Compound, Space group, System, Theory, Remark, Result
gas-phase ion-pair formation e⁻ + InMe2(NMe2) → InMe2⁺ + NMe2⁻ + e⁻, -, -, r2SCAN-D4//ωB97X-D3(BJ), not checked against measurements, thermochemical threshold energy at 0 K 7.92 eV
Al(CH3)3Br* + TaBr4* → Al(CH3)2Br* + Ta(CH3)Br4* step on the (110) surface of Al3Ta with Al termination, -, -, RPBE//rev-vdW-DF2, this method puts whole depositions too far uphill, reaction energy (each species adsorbed separately) 0.56 eV
a Si dangling bond (backed by three O) near the interface of nitrided SiO2 on Si(001), -, "5.8 Å into the amorphous SiO2 from interface 1, total charge 0, reaction: Si• + H2 → Si-H + H", HISS + transition-state theory with a kT/h prefactor, one path at one site in one model; the same calculation in HSE06 missed its lab check, log10 of the zero-point-corrected forward rate per second (at 125 °C) 9.8; log10 of the zero-point-corrected forward rate per second (at 400 °C) 11.3; log10 of the zero-point-corrected reverse rate per second (at 125 °C) 10.0; log10 of the zero-point-corrected reverse rate per second (at 400 °C) 11.4
gas-phase ion-pair formation e⁻ + ZnH(OEt) → ZnH⁻ + OEt⁺ (rearranged) + e⁻, -, -, PBE0-D3(BJ)//ωB97X-D3(BJ), not checked against measurements, thermochemical threshold energy at 0 K 9.11 eV
XeF2 adsorbed on Ru(0001)-(2×2)-O with 0.25 ML O in hcp hollows, -, "coverage 0.99 per nm², reacted: split into Xe (on Ru) and 2 × F (on Ru), 2 Xe-F bonds opened", rev-vdW-DF2, not checked against measurements, reactive adsorption energy from the gas (negative if exothermic) -4.89 eV
wurtzite AlN(0001) film sandwiched between two Ir(111) electrodes under short-circuit boundary conditions, -, "t_FE = 8 cation layers, Ir (FCC) strained to match the FE, single domain, abrupt metal/FE interfaces", TASK on r2SCAN+rVV10 geometries, not checked against measurements, out-of-plane electric field in the film (negative if it opposes the polarization) 1.2 MV/cm
amorphous SiCN:H with a hydrogen content of 39 at.% (simulation cell Si36N22C28H54), -, "reaction Si-N + H2 → Si-H + H-N of one molecule with one Si-N bond, one representative 1.77 Å bond, attacked Si coordinated by 1 N and 3 C, leaving N by 3 Si at 113° and 119° to that bond", r2SCAN+rVV10, not checked against measurements; the glass is a bond-switching model, energy of the molecule beside the bond before it reacts (relative to the free gas and the empty glass) -0.08 eV
the reaction cyclo[CH2CH2CHCHCH]* → CpH* + H* on Si-terminated NiSi2(111), -, -, harmonic transition-state theory on RPBE//rev-vdW-DF2, "the barrier may be too low, as DFT didn't follow the whole path", "log10 of the forward rate constant in s⁻¹ (200 °C) 4.5; log10 of the forward rate constant in s⁻¹ (300 °C) 6.2; log10 of the forward rate constant in s⁻¹ (400 °C) 7.4; log10 of the backward rate constant in s⁻¹ (300 °C, per site at unit coverages) 6.7"
bare RuAl(110), -, "surface Ru atom (bonded to 6 Al and 4 Ru, and to Cl of the adsorbate; 0.1 Å above the adsorbate-free surface's top heavy atom; one of 2 alike) beside reacted BCl3 (split into BCl2 (on Ru) and Cl (on Al and Ru)), coverage 1.00 per nm²", r2SCAN ΔSCF on r2SCAN+rVV10 geometries, "its lab check passed, but had no case like this; its calibration, in a metal, may not carry over; other products may be lower", "core-level Ru 3d5/2 binding energy (from the Fermi level, calibrated to one measured line) 278.66 eV"
4-layer stack of InSe in AbbA BaaB AccA CaaC stacking, -, "bottom-up stacking notation, uppercase anions", rev-vdW-DF2, not checked against measurements, mean electrostatic potential at layer 2's atoms minus layer 1's (from the bottom) 22.5 mV; mean electrostatic potential at layer 3's atoms minus layer 2's (from the bottom) -9.3 mV; mean electrostatic potential at layer 4's atoms minus layer 3's (from the bottom) -19.5 mV
single F-for-O substitution in an amorphous oxide with cation composition In:Ga:Zn = 1:4:1, -, "site-averaged, E_F at the CBM, relative to ½F2 and ½O2", DD-PBE0, "a learned potential made the glass; not checked against measurements; some of its traps are shallow in r2SCAN, and may ionise in a larger cell", formation energy (charge -1) 0.07 eV
dissociation of adsorbed CHNH into adsorbed CH and adsorbed NH on the Ru/Si-terminated (110) surface of CsCl-type RuSi, -, -, rev-vdW-DF2, this method missed its lab check, activation barrier from the adsorbed reactant 1.21 eV
amorphous oxide of In and Zn in the atomic ratio 1:5, -, "O atom (bonded to 1 In and 3 Zn; 3.78 Å from the defect) at an O vacancy holding two H (charge +2; as one H on metal and a hydroxyl; the missing O was bonded to 1 In and 3 Zn; nearest metals Zn at 1.9 Å, Zn at 2.2 Å, In at 2.3 Å, Zn at 2.8 Å and Zn at 3.1 Å)", r²SCAN, such values missed their lab check; a learned potential made the glass, quadrupole coupling C_Q of ¹⁷O -2.63 MHz; field-gradient asymmetry η 0.24
2H-aluminium nitride, -, interstitial Cl atom, DD-RSH-CAM, a lower state may be missing; this method missed its lab check, highest stable charge 1 e; lowest stable charge -1 e
zinc-blende AlP, F-43m, interstitial Fe, HSE06, a lower state may be missing; this method missed its lab check on levels, zero phonon line (electron capture at charge +2) 1.63 eV; relaxation energy (electron capture at charge +2) 0.21 eV; mean phonon energy (electron capture at charge +2) 45 meV; lower bound on the Huang Rhys factor (electron capture at charge +2) 4.6; classical barrier to nonradiative capture (electron capture at charge +2) 2.43 eV; emission peak if radiative (electron capture at charge +2) 1.42 eV
CoSi, P213, "(310) surface, outer planes as cut: Co/Si/Si/Co at depths of 0.0/0.1/0.3/0.5 Å", r2SCAN+rVV10//rev-vdW-DF2, not checked against measurements, surface energy 2.4 J/m²
amorphous phase of In-Ga-Zn-O with 3:2:1 cation stoichiometry, -, "O atom (bonded to 3 In and 1 Ga at 1.94 to 2.28 Å), undefected host, quenched structure no. 2", HSE06 on r2SCAN geometries, such values missed their lab check; a learned potential made the glass, quadrupole coupling C_Q of ¹⁷O -2.71 MHz
gaseous AlMe2Ph⁻, -, "doublet, anion of: dimethyl(phenyl)aluminium", ωB97X-D3(BJ), -, Hirshfeld charge on the Al atom 0.12 e; Hirshfeld charge on each methyl ligand -0.34 e; Hirshfeld charge on the phenyl ligand -0.45 e; Hirshfeld spin population on the Al atom 0.72; Hirshfeld spin population on each methyl ligand 0.08; Hirshfeld spin population on the phenyl ligand 0.12
gaseous methoxo(methyl)bis(methylcyclopentadienyl)hafnium (Hf(MeCp)2Me(OMe)), -, "C atom (bonded to 3 C and Hf; one of 2 alike), gas phase, single molecule", RPBE ΔSCF on r2SCAN+rVV10 geometries, "its lab check passed, but lacked some of these elements", "core-level C 1s binding energy (from the vacuum level, calibrated to one measured line) 289.88 eV; core-level C 1s binding-energy shift (relative to C bonded to 4 H in gaseous CH4) -0.96 eV"
gas-phase reaction Co(CO)2(NO)(SMe2) → Co(CO)2(NO) + Me2S, -, -, PBE0-D3(BJ), this method missed its lab check, bond dissociation enthalpy at 298 K 112.8 kJ/mol; reaction entropy at 298 K and 1 bar 165 J/(mol K)
gas-phase reaction PBr3 → PBr2 + Br, -, -, a collision-limit estimate on CCSD(T)//PBE0-D3(BJ), not checked against measurements, log10 of an upper bound on the high-pressure rate constant in s⁻¹ (200 °C) -10.1; log10 of an upper bound on the high-pressure rate constant in s⁻¹ (300 °C) -5.4; log10 of an upper bound on the high-pressure rate constant in s⁻¹ (400 °C) -2.1
MoO2Cl2 on Mo(110) with 10.7 preadsorbed Si atoms per nm², -, surface cell area 1.12 nm², rev-vdW-DF2, this method missed its lab check on clean surfaces; an adsorbed state may be short-lived, adsorption energy (negative if bound) -2.10 eV
copper, "Fm-3m, cubic", "cleavage through a sheet of Te on Cu sites in the (111) plane, Te areal density 4.52 nm⁻², i.e. 1 per 4 in-plane primitive cells, uncharged cell, interlayer spacing 2.06 Å at the cut", PBEsol on rescaled r2SCAN geometries, not checked against measurements, "change in the rigid work of separation per Te atom (from the pure crystal's) -1.77 eV; peak traction (in rigid separation, estimated at r2SCAN's peak opening) 15.1 GPa; relative change in the peak traction (from the pure crystal's, estimated at r2SCAN's peak opening) -36.2 %"
[BF2(OH)2]⁻(aq), -, "tetrahedral geometry, singlet state", ωB97M-V/SMD//B3LYP-D4 with no outer waters, -, HOMO energy -10.453 eV; LUMO energy (may be a diffuse state) 0.795 eV; continuum solvation energy -286.0 kJ/mol; dipole moment (about the center of mass) 3.26 D